Rb2Pm2PaSe6 (space group C2/m) by r²SCAN+rVV10 → electron DOS mass m_de 1.5 m0, effective conduction band density of states (300 K) 4.4e+19 per cm³, energy of the next same-spin conduction band above the lowest conduction band 0.01 eV, energy separation to the opposite-spin conduction band minimum 0.08 eV, hole density-of-states effective mass 12 m0, effective density of states at the valence band edge at 300 K 1e+21 per cm³
FeAu4 (space group I4/mmm) by r2SCAN → electronic density of states at the Fermi level N(E_F) 0.42 per eV per atom
Ba₅Ta₂O₁₀ (space group Cmc2₁) by HSE06 → calculated smallest direct gap 4.46 eV, calculated E_g (with SOC) 4.38 eV, calculated smallest direct gap including spin–orbit coupling (SOC) 4.45 eV
La₂Rh₄ZnP₃ (space group P4̄m2) by r2SCAN → CIE L* 74, colour parameter a* 3, colour coordinate b* 2, C* 3
Mg2In8Sn (space group C2/m) by r2SCAN → mean Bader effective charge Q_B of Mg 1.45 e, mean Bader effective charge Q_B of In -0.33 e, mean Bader effective charge Q_B of Sn -0.25 e
TlCaLaCl6 (space group P-31c) by r²SCAN+rVV10 shifted to the HSE06 gap → ordinary index n_o at 589 nm (E ⊥ c) 1.76, n (E ∥ c, λ = 589 nm) 1.73
CH₇NO (space group Pbca) by r²SCAN+rVV10 → m_e* along a 0.62 m0, m_e* along c 0.67 m0, electron m* (∥ b) 2.9 m0
Na₅LaW₄O₁₆ (space group I4₁/a) by r2SCAN → calculated E_g 5.2 eV